orthorhombic Cu$_2$Pt$_3$Co in Pmm2 was studied in DFT-PBEsol, where its net spin moment equals 0.4 μ_B/atom.
Ca2Sn2Se3S in I4/mmm was studied in DFT-r2SCAN, where its formation enthalpy equals -1.4 eV/atom.
tetragonal CoRuY$_2$ in P4/mmm was studied in DFT-HSE06, where its density of electronic states g(E) within roughly 0.4 eV on either side of the Fermi level equals 0.410 states/eV per atom.
Within DFT-PBEsol, monoclinic Sr$_2$Ba$_4$N$_3$H$_3$ in C2/m is found to have a hole conductivity effective mass (directional harmonic mean) of 1.033 m_e, a polycrystalline shear modulus in the Voigt-Reuss-Hill approximation of 22.04 GPa, an E$_{Hill}$ of 55.06 GPa, a maximum phonon frequency at Γ (simulation cell) of 743.0 1/cm, a formation energy referenced to the P-3m1 phases of Ba$_2$NH and Sr$_2$NH of 3.153 meV atom⁻¹ and a polycrystalline Poisson's ratio ν (Hill average) of 0.249.
Within DFT-r2SCAN, Zr replacing Mg (4-fold site) in orthorhombic magnesium orthosilicate in Cmc2$_1$ (1 in every 12 substituted) (remark: doubtful) is found to have a maximum spin magnetic moment on a single atom of 0.925 Bohr magnetons.
Within DFT-r2SCAN, a neutral vacancy on the Cl sublattice in rhombohedral potassium hexachlorocadmate in R-3c (calculated in a cell of 44 atoms) is found to have a M$_{tot}$ per cell of 1 Bohr magnetons and a maximum spin magnetic moment on a single atom of 0.281 Bohr magnetons.
Within DFT-HSE06, the (110) surface of Sc5Rh4Sn in P4/mmm (8.9 Å film) is found to have a vacuum work function of 3.9 eV.
Neutral antisite Al on the Rh sublattice in tetragonal AlCuRh$_2$ in P4/mmm (calculated in a cell of 32 atoms) was studied in DFT-PBEsol, where its density of electronic states g(E) within roughly 0.4 eV on either side of the Fermi level equals 0.683 states/eV per atom.
Within r²SCAN+rVV10, Sr replacing Ba (18-fold site) in orthorhombic Ir$_4$Ba$_3$Ge$_{16}$ in Fmmm (1 in every 6 substituted) is found to have a density of electronic states g(E) within roughly 0.4 eV on either side of the Fermi level of 0.417 states/eV per atom.
Within OFR2, Sb replacing Cr in hexagonal CrBaS$_3$ in P6$_3$/mmc (1 in every 6 substituted) is found to have a density of electronic states g(E) within roughly 0.4 eV on either side of the Fermi level of 0.395 states/eV per atom, a spin polarisation in the vicinity of the Fermi level of 61.24 % and a maximum spin magnetic moment on a single atom of 2.106 Bohr magnetons.
Within DFT-PBEsol, rhombohedral SnPb$_3$MgS$_5$(11-20) surface in R3m (film thickness 8.1 Å) (remark: doubtful: the cells may differ in a second way, such as a distortion that only some of them made, so their differences needn't come from the stated change) is found to have a specific surface energy of 0.3 J/m^2.
Within TM, La replacing Y in cubic Sc$_7$Y in Fm-3m (1 in every 4 substituted) is found to have a density of electronic states g(E) within roughly 0.4 eV on either side of the Fermi level of 1.809 states/eV per atom.
Within DFT-r2SCAN, a neutral vacancy on the O sublattice (site 6 of 7) in triclinic CrBaP$_2$O$_7$ in P-1 (44-atom cell, chemical potentials of the pure elements) is found to have an energy of formation of 4.8 eV.
Within DFT (LDA), orthorhombic AuCuV in Ama2 is found to have a density of electronic states g(E) within roughly 0.4 eV on either side of the Fermi level of 0.962 states/eV per atom.
Within DFT-HSE06, the (101) surface of Ta5Mo2 in I4/mmm (9.6 Å film) is found to have a vacuum work function of 3.8 eV.
Within DFT-PBEsol, tetragonal CuAuNi$_2$(100) surface in I-4m2 (film thickness 7.3 Å) is found to have a vacuum work function of 5.0 eV.
Within B1WC, a neutral vacancy on the Rb sublattice in trigonal HgCdRbCsSb$_2$ in P3m1 (calculated in a cell of 24 atoms) is found to have a calculated energy separation between the highest filled and lowest empty states of 0.000 eV.
Within HSEsol, GaAl4P4As in Cm is found to have a calculated direct gap E$_g$,dir of 2.496 eV.
Within DFT-HSE06, the (100) surface of Rb2PtAs2 in Cmcm (13.2 Å film) is found to have a calculated bandgap energy of 0.8 eV.
Re replacing Sc in rock-salt scandium nitride in Fm-3m (x_Re = 3.7%) was studied in DFT-r2SCAN (remark: doubtful: the cells may be in different spin or electronic states, so their differences needn't come from the stated change), where its density of electronic states g(E) within roughly 0.4 eV on either side of the Fermi level equals 0.122 states/eV per atom.
Within DFT-r2SCAN, monoclinic NbSr$_2$SbO$_7$ in Cm (remark: doubtful: the cell and its end members may not have kept one structure) is found to have a formation energy referenced to the Cmc21 phases of Sr$_2$Nb$_2$O$_7$ and Sr$_2$Sb$_2$O$_7$ of -13.86 meV atom⁻¹.
The (11-20) surface of GaAl2As3 in P3m1 (6.0 Å film) was studied in DFT-r2SCAN, where its specific surface energy equals 0.9 J/m^2.
monoclinic Cd$_3$O$_2$S(010) surface in Cc (film thickness 17.0 Å) was studied in r²SCAN+rVV10, where its VBM depth below vacuum equals 6.1 eV.
Y3Ge2Si2 in P-1 was studied in vdW-DF-C09, where its density of electronic states g(E) within roughly 0.4 eV on either side of the Fermi level equals 0.422 states/eV per atom.